{"formula": "TaRhP", "sg": "#62", "xc": "r2SCAN meta-GGA", "Ep,mid/Ep,max of the three principal plasma energies": 0.97, "total solar absorptance of a smooth, flat surface [%]": 48, "visible light transmittance of a film 200 nm thick [%]": 0.00, "−Re(ε)/Im(ε) at a wavelength of 555 nm": 0.00, "reflectance at 555 nm [%]": 51, "reflectance difference between polarizations at 555 nm [points]": 10}
{"formula": "Sc₃In₂Te₆", "sg": "#12", "xc": "r2SCAN+rVV10", "K0 [GPa]": 36}
{"formula": "Te₃Se", "sg": "#12", "xc": "rev-vdW-DF2", "volume [Å³ per atom]": 30}
{"formula": "spinel cobalt chromite", "sg": "#227", "case": "temperature: 300", "xc": "HSE06 hybrid DFT", "fraction of the scattering of heat-carrying phonons arising from four-phonon (4ph) processes in an HSE06 Boltzmann transport calculation at room temperature [%]": 3.1, "phonon mean-free-path at a normalised accumulated thermal conductivity of 0.5 at room temperature (Peierls–Boltzmann equation, HSE06) [nm]": 210.2}
{"formula": "Y₂Ni₃Ir(112̄6) slab", "sg": "#166", "case": "spin-unpolarized", "xc": "DFT (PBEsol)", "electron work function [eV]": 3.6}
{"formula": "Rh₃Te₈", "sg": "#148", "xc": "r2SCAN meta-GGA", "K0 [GPa]": 66}
{"formula": "La₃SbO₇", "sg": "#63", "xc": "r2SCANh", "calculated energy band gap [eV]": 4.6}
{"formula": "NiIrO4", "sg": "Cmmm", "xc": "Meep, on r2SCAN", "wire-grid extinction ratio (ER) at λ = 248 nm [dB]": 16.3, "248 nm transmittance as a wire-grid polarizer [%]": 54}
{"formula": "Zn₃SeS₂", "sg": "#9", "xc": "MPB, on r2SCAN with the gap of HSE06", "minimum pitch between two waveguides at 532 nm [nm]": 634}
{"formula": "Zn2TiO4", "sg": "C2/m", "case": "(11-1) surface", "xc": "r2SCAN meta-GGA", "surface energy γ [J/m²]": 0.9}
{"formula": "scandium antimonide", "sg": "#194", "xc": "HSE06 hybrid DFT", "calculated energy band gap [eV]": 0.0}
{"formula": "ordered Ga₀.₇₅Al₀.₂₅N(101̄) slab", "sg": "#8", "xc": "r2SCAN meta-GGA", "surface energy γ [J/m²]": 2.0}
{"formula": "CrTi₂O₆", "sg": "#12", "xc": "r2SCAN+U", "formation energy from the elements [eV/atom]": -2.8}
{"formula": "BeCr2O4", "sg": "Pnma", "case": "temperature: 300", "xc": "DFT (PBEsol)", "remark": "without scattering by spins", "largest principal value of the PBEsol BTE lattice thermal conductivity tensor at room temperature [W/m-K]": 39.01, "average lattice thermal conductivity of the isotopically pure crystal at room temperature (BTE, PBEsol) [W/m-K]": 34.70, "a-axis lattice thermal conductivity at room temperature (BTE, PBEsol) [W/m-K]": 32.32, "PBEsol phonon thermal conductivity in the b direction at room temperature from Boltzmann transport theory [W/m-K]": 31.42, "κL along the c axis at room temperature from the phonon BTE with PBEsol [W/m-K]": 39.01}
{"formula": "PdCu₈", "sg": "#139", "xc": "r2SCAN meta-GGA", "shear elastic modulus [GPa]": 59, "Young's modulus (Y) [GPa]": 157}
{"formula": "ordered Mg₀.₇₅Zn₀.₂₅S", "sg": "#215", "xc": "HSE06 hybrid DFT", "HSE06 BTE lattice thermal conductivity κL in the best-conducting direction at room temperature [W/m-K]": 17.82}
{"formula": "NaGaGe₂O₆ pyroxene", "xc": "r2SCANh", "calculated energy band gap [eV]": 4.7}
{"formula": "PtIrTe₃", "sg": "#166", "xc": "r2SCAN+rVV10, harmonic", "r2SCAN+vdW rms vibrational amplitude of Te per Cartesian direction at 298 K [Å]": 0.0789}
{"formula": "tetragonal tungsten bronze Sr₃Nb₅O₁₅(100) slab", "xc": "r2SCAN meta-GGA", "surface energy γ [J/m²]": 1.0}
{"formula": "K₂HgSe₂", "sg": "#139", "xc": "HSE06 hybrid DFT", "formation energy from the elements [eV/atom]": -1.0}
{"formula": "Ag2ZnSiSe4", "sg": "I-4", "xc": "HSE06 hybrid DFT", "calculated energy band gap [eV]": 2.0}
{"formula": "Ca₂Ga₂SiO₆(OH)₂", "sg": "#121", "xc": "BSE on r2SCAN", "linear dichroism at the O 1s absorption edge [Mb]": 0.38, "BSE core-exciton binding energy of the first O K-edge peak [eV]": -1.2}
{"formula": "MgP₂", "sg": "#98", "xc": "HSE06 hybrid DFT", "calculated minimum direct energy gap [eV]": 1.98}
{"formula": "calcium gallate", "sg": "#4", "xc": "r2SCAN, of the electrons alone, at long wavelengths", "optical anisotropy Δn": 0.041, "RI": 1.809, "expt.": "CaGa2O4 (phase not stated): refractive index = 1.751 (at 589 nm, least principal value)"}